Computed values

crystal; system; method; remark; Ga 1s XPS binding energy shift (initial-state approximation) referenced to the mean of all Ga sites in the defect-free film [eV]; initial-state Ga 1s core-level binding energy shift relative to the same atom in the defect-free structure [eV]
amorphous InGaZnO4; "Ga atom (bonded to 4 O; to 5 O without the defect; 2.29 Å from the defect) at an O vacancy (charge +2; the missing O was bonded to 1 In, 1 Ga and 1 Zn; nearest metals In at 2.1 Å, Ga at 2.3 Å, Zn at 2.4 Å, In at 3.0 Å and In at 3.4 Å)"; r2SCAN meta-GGA; "not checked against measurements; a learned potential made the glass; without the cell's charged background, about 0.2 eV higher per unit of positive charge; with the core hole its sign may differ"; 0.53; 0.42
In-Ga-Zn oxide (amorphous, 1:3:6 metal atomic ratio); "Ga atom (bonded to 5 O; 3.16 Å from the defect) at interstitial H (charge -1; as a hydroxyl; nearest metals Ga at 2.4 Å, Zn at 2.5 Å, Zn at 2.6 Å, Zn at 2.7 Å and Ga at 2.9 Å)"; r2SCAN meta-GGA; "not checked against measurements; a learned potential made the glass; metals trap two of the electrons, and in HSE06 such forms are almost never as stable as charge +1; includes a lasting rearrangement of the glass; without the cell's charged background, about 0.2 eV higher per unit of positive charge; with the core hole its sign may differ"; 0.37; -0.14
amorphous In-Ga-Zn oxide (In:Ga:Zn = 2:2:1); "Ga atom (bonded to 4 O; 2.90 Å from the defect) at interstitial H (charge -1; as a hydroxyl; nearest metals Zn at 2.4 Å, In at 2.7 Å, In at 2.8 Å, Ga at 2.9 Å and In at 3.1 Å)"; r2SCAN meta-GGA; "not checked against measurements; a learned potential made the glass; metals trap two of the electrons, and in HSE06 such forms are almost never as stable as charge +1; without the cell's charged background, about 0.2 eV higher per unit of positive charge; with the core hole its sign may differ"; 0.41; -0.04
amorphous In-Ga oxide (In:Ga = 1:5); "Ga atom (bonded to 6 O; 3.74 Å from the defect) at interstitial H (charge -1; as H on metal; nearest metals Ga at 1.7 Å, In at 2.0 Å, Ga at 3.1 Å, Ga at 3.2 Å and Ga at 3.2 Å)"; r2SCAN meta-GGA; "not checked against measurements; a learned potential made the glass; usually not the lowest form at this charge; includes a lasting rearrangement of the glass; without the cell's charged background, about 0.2 eV higher per unit of positive charge; with the core hole its sign may differ"; -0.06; 0.01
amorphous Ga2O3; "Ga atom (bonded to 4 O; 3.61 Å from the defect) at an O vacancy holding one H (charge -1; as H on metal; the missing O was bonded to 3 Ga; nearest metals Ga at 1.8 Å, Ga at 1.9 Å, Ga at 2.4 Å, Ga at 3.3 Å and Ga at 3.6 Å)"; r2SCAN meta-GGA; "not checked against measurements; a learned potential made the glass; metals trap two of the electrons, and in HSE06 such forms are almost never as stable as charge +1; without the cell's charged background, about 0.2 eV higher per unit of positive charge; with the core hole its sign may differ"; -0.24; 0.43